Simulation summary

Task: estimate the PBEsol result for BaCaAu<sub>2</sub>Si<sub>2</sub> (Pmm2) (-4.5% strain along the [001] axis, no transverse cell relaxation) (remark: doubtful).
Answer: energy relative to the unstrained cell 22.34 meV/atom

Q: What does PET-MAD-S 1.6+D3(BJ) (machine-learned potential) give for CuBiSeCl<sub>2</sub> (Cmcm) ((001) plane strained biaxially by +2.4%)?
A: The energy relative to the unstrained cell is 4.017 meV/atom and the mean in-plane stress, positive in tension is 1.176 GPa.

Q: What does PBE give for YSc<sub>2</sub>InN<sub>4</sub> (I-4m2) ((001) plane strained biaxially by +1%)?
A: The energy relative to the unstrained cell is 2.418 meV/atom and the mean in-plane stress, positive in tension is 3.121 GPa.

Q: What does PBEsol give for wurtzite MgS ((0001) plane strained biaxially by -1.6%)?
A: The energy relative to the unstrained cell is 3.223 meV/atom and the mean in-plane stress, positive in tension is -1.452 GPa.

Q: What does GFN1-xTB (tight binding) give for W3MoSe8 (Imm2) (+0.8% biaxial strain in the (010) plane)?
A: The energy relative to the unstrained cell is 1.440 meV/atom and the mean in-plane stress, positive in tension is 1.473 GPa.

Q: What does PET-OMat-S (machine-learned potential) give for Co4NiSi10 (Immm) (+5.4% shear strain between [100] and [001])?
A: The energy relative to the unstrained cell is 5.523 meV/atom and the shear stress is 2.545 GPa.

Q: What does PET-OMat-S (machine-learned potential) give for Nb<sub>3</sub>AsP<sub>2</sub> (Imm2) (uniaxial [100] strain of +1%)?
A: The energy relative to the unstrained cell is 0.969 meV/atom and the uniaxial stress, positive in tension is 1.885 GPa.

Task: estimate the MACE-MPA-0 (machine-learned potential) result for alpha-Si<sub>3</sub>N<sub>4</sub> ((0001) plane strained biaxially by -1.6%).
Answer: energy relative to the unstrained cell 7.800 meV/atom and mean in-plane stress, positive in tension -7.484 GPa